| Compound | Functional | Remark | Refractive index n at λ = 1550 nm |
|---|---|---|---|
| non-crystalline germanium-selenium-sulfur (40 at.% Ge, 32 at.% Se and 28 at.% S) | r2SCAN with HSE06's shift | a learned potential made the glass | 2.592 |
| non-crystalline arsenic-antimony-tellurium (50 at.% As, 18 at.% Sb and 32 at.% Te) | r2SCAN with HSE06's shift | a learned potential made the glass | 4.977 |
| non-crystalline antimony-tellurium (32 at.% Sb and 68 at.% Te) | r2SCAN with HSE06's shift | a learned potential made the glass | 5.109 |
| non-crystalline arsenic-tellurium-selenium (25 at.% As, 49 at.% Te and 26 at.% Se) | r2SCAN with HSE06's shift | a learned potential made the glass | 4.123 |
| amorphous Sb39Ge7Te54 | r2SCAN with HSE06's shift | a learned potential made the glass | 5.001 |
| non-crystalline silicon-antimony-tellurium-sulfur (15 at.% Si, 55 at.% Sb, 23 at.% Te and 7 at.% S) | r2SCAN with HSE06's shift | a learned potential made the glass | 5.118 |
| non-crystalline germanium-tellurium-sulfur (50 at.% Ge, 23 at.% Te and 27 at.% S) | r2SCAN with HSE06's shift | a learned potential made the glass | 3.925 |
| non-crystalline arsenic-tellurium-selenium (25 at.% As, 15 at.% Te and 60 at.% Se) | r2SCAN with HSE06's shift | a learned potential made the glass | 3.240 |